Calculations on VCaO₃ (space group C2/c, monoclinic) with HSE06 yield a calculated Eg of 1.56 eV. Calculations on GaIrMo (space group I4mm, tetragonal) with r²SCAN yield a D(EF) of 0.66 per eV per atom. Calculations on GaZn₄Au₃ (space group P4/mmm, tetragonal) with r²SCAN yield an imaginary dielectric function ε2 (interband only) at 3 eV of 10 and an imaginary dielectric function ε2 (interband only) at 5 eV of 3.3. With HSE06, we obtain for EuH₄P₂O₈ (space group P1, triclinic) a calculated smallest direct gap of 3.10 eV. Calculations on Al₂K₂Sb₃ (space group P2₁/c, monoclinic) with r2SCAN+rVV10 yield a convex hull distance ΔE_hull of 0.0 meV atom⁻¹, a cohesive energy of 3.02 eV per atom, a crystallographic density Dx of 3.74 g/cc and a formation enthalpy with spin-orbit coupling of -0.487 eV per atom. Calculations on YMgAgZn (space group F-43m) with r²SCAN yield a wavelength of the dip in R(λ) of 530 nm and a R_min at the reflectivity dip of 30 %. Calculations on CaLaCo4Si2 (space group P-6m2) with r²SCAN yield a Ca 3d partial density of states at the Fermi level per eV per Ca atom of 0.25, a La 5d partial density of states at the Fermi level per eV per La atom of 1.20, a La 4f partial density of states at the Fermi level per eV per La atom of 0.073, a Co 3d partial density of states at the Fermi level per eV per Co atom of 0.56 and a Si 3p partial density of states at the Fermi level per eV per Si atom of 0.20. With r2SCAN+rVV10 shifted to the HSE06 gap, we obtain for K₅Rb₂O₂Br₃ (space group I4/mmm, tetragonal) a n(0) of 1.63, an ε∞ of 2.67, a refractive index at a wavelength of 589 nm of 1.70, a birefringence in the long-wavelength limit of 0.034, a birefringence value (Δn) at λ = 589 nm of 0.038 and a direct absorption edge (α = 1 μm⁻¹) of 2.34 eV. With HSE06, we obtain for C₈H₁₅N₃O₃S (space group P1̄, triclinic) a calculated smallest direct gap of 4.24 eV and a bandgap calculated with spin–orbit coupling (SOC) of 4.22 eV. With HSE06, we obtain for Dy₆TeO₁₂ (space group R3̄, rhombohedral) (remark: 4f levels left out) a calculated smallest direct gap of 4.76 eV, a bandgap calculated with spin–orbit coupling (SOC) of 4.59 eV and a calculated minimum direct band gap with spin-orbit coupling of 4.75 eV. Calculations on Sr12Au6N (space group R-3) with r²SCAN yield a Vzz at the N nucleus of 0.44 ×10²¹ V/m², a η of the EFG at N of 0.00, a N quadrupolar coupling constant CQ (absolute value) of 0.219 MHz and a highest-frequency N NQR line of 0.164 MHz. With r²SCAN, we obtain for AlZnCu₂La (space group I4̄m2, tetragonal) a Vzz at the La nucleus of 6.22 ×10²¹ V/m², a η of the EFG at La of 0.00, a La quadrupolar coupling constant CQ (absolute value) of 31.0 MHz, a highest-frequency La NQR line of 6.64 MHz, a Vzz at the Cu nucleus of 1.53 ×10²¹ V/m² and a η of the EFG at Cu of 0.97. With r2SCAN+rVV10, we obtain for K2MgUS4 (space group P2/m) an effective mass of electrons at an angle of 2° to the crystallographic a axis of 2.1 m_0 and a conduction-band effective mass along b of 2.5 m_0. With r2SCAN+rVV10, we obtain for Ag₂LaSb₂ (space group Cmcm, orthorhombic) a D(EF) of 0.31 per eV per atom. With r²SCAN, we obtain for ScGa6Al2 (space group P21/c) a number of 3p electrons per aluminum atom in filled states of 1.9 and an EF-referenced center of mass of the occupied Al 3p partial DOS of -4.21 eV. With r²SCAN, we obtain for Ca6AuIn2 (space group P42/mnm) a ΔHf of -0.53 eV per atom. With r2SCAN+rVV10 shifted to the HSE06 gap, we obtain for CuTlCsCl₆ (space group C2, monoclinic) a n(0) of 1.74, an ε∞ of 3.02, a refractive index at a wavelength of 589 nm of 1.78, a birefringence in the long-wavelength limit of 0.103, a birefringence value (Δn) at λ = 589 nm of 0.123 and a νd of 24. Calculations on ZnSm₂BaO₅ (space group Pnma, orthorhombic) with r²SCAN yield a minimum zinc–oxygen bond distance d_min of 1.97 Å, a minimum samarium–oxygen bond distance d_min of 2.35 Å and a minimum barium–oxygen bond distance d_min of 2.69 Å. With r²SCAN, we obtain for BiLaO₄ (space group I4₁/a, tetragonal) a me* (DOS) of 0.50 m_0, a 300 K effective density of conduction-band states NC of 8.8e+18 per cm³, an energy separation to the next conduction band of 1.21 eV, a hole mass of 4.3 m_0, a m*_DOS,h of 11 m_0 and an effective density of states at the valence band edge at 300 K of 9.1e+20 per cm³. With r²SCAN, we obtain for NbFeRbSe₃ (space group P2₁/m, monoclinic) a minimum iron–selenium bond distance d_min of 2.41 Å, a minimum niobium–selenium bond distance d_min of 2.59 Å and a minimum rubidium–selenium bond distance d_min of 3.36 Å. Calculations on ZrTe₄ (space group P4/mcc, tetragonal) with r2SCAN+rVV10 yield a ρλ along the worst axis of 68.6 ×10⁻¹⁶ Ω m². Calculations on PrH₂I (space group R3̄m, rhombohedral) with r2SCAN+rVV10 yield a number of 5d electrons per praseodymium atom in filled states of 1.9, a VBM-referenced center of mass of the occupied Pr 5d partial DOS of -2.88 eV, a number of 1s electrons per hydrogen atom in filled states of 1.2, a VBM-referenced center of mass of the occupied H 1s partial DOS of -3.07 eV, a number of 5p electrons per iodine atom in filled states of 5.2 and a VBM-referenced center of mass of the occupied I 5p partial DOS of -2.35 eV. With r²SCAN, we obtain for InLiNaF₅ (space group C2/c, monoclinic) a number of 5s electrons per indium atom in filled states of 0.4, a VBM-referenced center of mass of the occupied In 5s partial DOS of -3.83 eV, a number of 5p electrons per indium atom in filled states of 0.5, a VBM-referenced center of mass of the occupied In 5p partial DOS of -2.14 eV, a number of 2p electrons per fluorine atom in filled states of 5.7 and a VBM-referenced center of mass of the occupied F 2p partial DOS of -1.06 eV. With r²SCAN, we obtain for CuRhLaSi₂ (space group I4̄m2, tetragonal) an avg. Bader charge (La) of 1.55 e, an avg. Bader charge (Rh) of -1.04 e, an avg. Bader charge (Cu) of -0.19 e and an avg. Bader charge (Si) of -0.16 e. Calculations on VSnMnF₆ (space group P3̄1c, trigonal) with r2SCAN+U yield a ΔHf of -2.72 eV per atom. With r²SCAN, we obtain for PdAgF₄ (space group C2/c, monoclinic) a calculated Eg of 0.76 eV. With r2SCAN+rVV10, we obtain for Rb4Ce3HfSe8 (space group R-3m) an avg. Bader charge (Rb) of 0.78 e, an avg. Bader charge (Ce) of 1.76 e, an avg. Bader charge (Hf) of 2.03 e and an avg. Bader charge (Se) of -1.30 e. With r²SCAN, we obtain for CuCo₃Mg₂ (space group R3̄m, rhombohedral) an average Bader volume of Mg of 5.8 Å³, an average Bader volume of Co of 17.3 Å³ and an average Bader volume of Cu of 17.3 Å³. Calculations on Al₄Co₅Fe (space group P4/mmm, tetragonal) with r²SCAN yield a ρλ along the worst axis of 32.7 ×10⁻¹⁶ Ω m² and a degree of transport spin polarisation of 46 %. With r²SCAN, we obtain for Al₄PdIr₂La (space group R3̄m, rhombohedral) a spectral extent of optical hyperbolicity of 0.00 eV and a ⟨ε2^inter⟩ (800–2500 nm) of 39. With r2SCAN shifted to the HSE06 gap, we obtain for Nb₃Rb₅OF₁₈ (space group I4cm, tetragonal) a n(0) of 1.53, an ε∞ of 2.33, a refractive index at a wavelength of 589 nm of 1.54, a birefringence in the long-wavelength limit of 0.036, a birefringence value (Δn) at λ = 589 nm of 0.040 and a νd of 59. With r²SCAN, we obtain for Al₂Ni₅ (space group Cccm, orthorhombic) a spectral reflectance R(λ) at 450 nm of 55 %, a spectral reflectance R(λ) at 550 nm of 61 %, a spectral reflectance R(λ) at 633 nm of 65 % and a spectral reflectance R(λ) at 650 nm of 65 %.